Calculated properties

We ran PBEsol ΔSCF on r2SCAN+rVV10 geometries on an N atom (in F2N; bonded to 2 F, and to N of the surface) of reacted NF3 (split into F2N (on N) and F (on Hf)) on aminated (001) surface of monoclinic HfO2 with 3.8 bridging NH2 and 3.8 bridging OH groups per nm² (coverage 0.95 per nm²) (remark: its lab check passed, but had no case like this; the surface is metastable, as it has a lower form; other products may be lower; less sure, as electrons probably drifted into a level that the hole pulls down) and found that its binding energy E_b of the nitrogen 1s level with respect to the vacuum level of the surface without adsorbates (calibrated to one measured line) is 409.52 eV.
We ran r2SCAN ΔSCF on r2SCAN+rVV10 geometries on an N atom (bonded to O and Si of the surface) of adsorbed atomic N on amorphous SiO2 with 4.1 Si-CH3 groups/nm² (coverage 0.69 per nm²) (remark: its lab check passed, but had no case like this; one small patch, and a learned potential made the glass; at best metastable, as a reacted form is lower; a bond of the surface opens; less sure, as electrons probably drifted into a level that the hole pulls down; about the mean of a spin-split line) and found that its binding energy E_b of the nitrogen 1s level with respect to the vacuum level of the surface without adsorbates (calibrated to one measured line) is 404.56 eV.
We ran HSE06 ΔSCF on r2SCAN+rVV10 geometries on an N atom (in a molecule with no bond to the surface; bonded to 2 C and Ti; accepting an H bond from N; one of 4 alike) of intact adsorbed Ti(NMe2)4 on β-Si3N4(0001) surface with 6.0 NH2 and 6.0 NH groups per nm² (coverage 0.67 per nm²) (remark: its lab check passed, but had no case like this) and found that its binding energy E_b of the nitrogen 1s level with respect to the vacuum level of the surface without adsorbates (calibrated to one measured line) is 402.25 eV and its nitrogen 1s core-electron binding energy shift (ΔCEBE) from the same level in the substrate is 1.81 eV.